## Ca4Bi2O (I4/mmm)
r2SCAN+rVV10 results
magnetic moment per atom: 0.00 μ_B/atom

## CrNa2F4 (P2_1/c)
r2SCAN+U results
remark: the magnetic order is undecided
magnetic moment per atom: 0.57 μ_B/atom

## 1T-SiTe2
r2SCAN+rVV10 results
magnetic moment per atom: 0.00 μ_B/atom

## Ba3CdTa2O9 (P-3m1)
r2SCANh results
magnetic moment per atom: 0.00 μ_B/atom

## AlInCu2S4 (I-4)
hybrid DFT (HSE06) results
magnetic moment per atom: 0.00 μ_B/atom

## Sr6CdSnB6O18 (R-3)
r2SCANh results
magnetic moment per atom: 0.00 μ_B/atom

## HfS2O8 (Pnma)
r2SCAN+rVV10 results
magnetic moment per atom: 0.00 μ_B/atom

## Ga2SiO5 (I41/amd)
DFT (r2SCAN) results
magnetic moment per atom: 0.00 μ_B/atom

## MgAg6Sn (P4/mmm)
DFT (r2SCAN) results
magnetic moment per atom: 0.00 μ_B/atom

## V5Mg8O16 (Cm)
r2SCAN+U results
remark: the magnetic order is undecided
magnetic moment per atom: 0.17 μ_B/atom

## MoTa2S6 (Cm)
optB86b-vdW results
magnetic moment per atom: 0.00 μ_B/atom

## BiCu3Se4 (Cm)
hybrid DFT (HSE06) results
magnetic moment per atom: 0.00 μ_B/atom